Task: estimate the rev-vdW-DF2//r2SCAN+rVV10 result for the etch step *IrF + *F → IrF2(g) (the Ir is an adatom, and takes F from the terrace) on Ir(111) with 3.9 F per nm² on its terrace (1.02 nm² cell) (remark: not checked against measurements; the product is barely a minimum).
Answer: ΔE to the adsorbed final state, prior to desorption 0.64 eV

Task: estimate the rev-vdW-DF2 result for CHNH* dissociation into CH* and NH* on Mo(321) (remark: not checked against measurements).
Answer: reaction energy E_rxn, non-interacting separate adsorbates -0.99 eV

Q: What does HSE06-D3(BJ)//r2SCAN+rVV10 give for the reaction [C2H3O2]* + Ru(cymene)(chd) → [C2H3O2]Ru(cymene)* + chd (Ru(cymene)(chd) = (1,3-cyclohexadiene)(p-cymene)ruthenium) at a full inhibitor layer of acetic acid (bound by AcOH + OH* → C2H3O2* + H2O; 0.7 per nm²) on methylated amorphous SiO₂ with 2.8 Si-CH₃/nm² and 1.4 OH/nm² (model of SiOCH) (1.45 nm² supercell) (remark: not checked against measurements; one patch of a glass that a learned potential made; the slab may have a lower form)?
A: The reaction energy including product desorption, relative to the separated reactants is 2.12 eV.

Task: estimate the rev-vdW-DF2 result for the reaction SiICH2CHCH2* → CH2CHCH2* + SiI* on Ni/Si-terminated NiSi(111) (remark: not checked against measurements; the surface itself rearranges).
Answer: reaction energy E_rxn, non-interacting separate adsorbates -0.72 eV

Q: What does RPBE//rev-vdW-DF2 give for the reaction SiHCl2* → SiCl2* + H* on Si-terminated ZrSi2(021) (axes c < a < b) (remark: not checked against measurements)?
A: The reaction energy E_rxn, non-interacting separate adsorbates is -0.37 eV.

Q: What does optB88-vdW//r2SCAN+rVV10 give for the reaction O-H* + HfCl4 → O-HfCl3* + HCl on OH/H-terminated Si(100)-(2×1) (one of each per dimer, all OH on the same side of the dimer row) (1.18 nm² supercell) (remark: not checked against measurements)?
A: The ΔE, separated reactants → adsorbed products is -0.74 eV, the reaction energy including product desorption, relative to the separated reactants is -0.55 eV and the ΔE_des (gaseous product) is 0.18 eV.

Task: estimate the rev-vdW-DF2//r2SCAN+rVV10 result for the reaction C3H9OSi* + H* → C3H10OSi at a full inhibitor layer of (dimethylamino)trimethylsilane (bound by SiMe3(NMe2) + H* → SiC3H9* + C2H7N; 2.7 per nm²) on a-MoO₃ surface (4.1 OH nm⁻²) representing the native oxide of molybdenum (1.46 nm² supercell) (remark: r2SCAN+rVV10 missed its lab check on layers' densities and losses; one patch of a glass that a learned potential made).
Answer: reaction energy to the adsorbed products 0.47 eV, ΔE_rxn (separated products) 0.92 eV and ΔE_des (gaseous product) 0.45 eV

Q: What does r2SCAN+rVV10//rev-vdW-DF2 give for the surface reaction OH(ads) → H(ads) + O(ads) on Si-terminated NiSi₂(111) (remark: not checked against measurements)?
A: The reaction energy E_rxn, non-interacting separate adsorbates is 0.86 eV.

Q: What does rev-vdW-DF2 give for the bond scission of adsorbed HCN that gives CH* and N* on ruthenium (10-15) (remark: not checked against measurements)?
A: The reaction energy E_rxn, non-interacting separate adsorbates is -0.43 eV.

Q: What does rev-vdW-DF2 give for the dissociation of adsorbed C₂H₄ into adsorbed CH₂CH and H on Al/Sc-terminated Al₃Sc(111) with 13.8 preadsorbed N atoms per nm² (surface cell area 1.16 nm²) (remark: not checked against measurements; the surface itself rearranges; the layer rearranges into a lower form than its reference; the layer rearranges into a higher form than its reference, and a lower one may exist; the layer has a lower arrangement that the search missed; the layer is metastable)?
A: The reaction energy E_rxn, non-interacting separate adsorbates is -0.31 eV.

Q: What does r2SCAN+rVV10//rev-vdW-DF2 give for the reaction BC* → B* + C* on Al-terminated Al3Ta(110) (remark: not checked against measurements)?
A: The reaction energy E_rxn, non-interacting separate adsorbates is 1.71 eV.

Task: estimate the optB88-vdW//rev-vdW-DF2 result for Ti(CH₃)Cl₃* + AlCl₃* -> Ti(CH₃)Cl₂* + AlCl₄* on γ-TiAl(110) with Al termination (remark: this method puts whole depositions too far uphill).
Answer: reaction energy E_rxn, non-interacting separate adsorbates 0.75 eV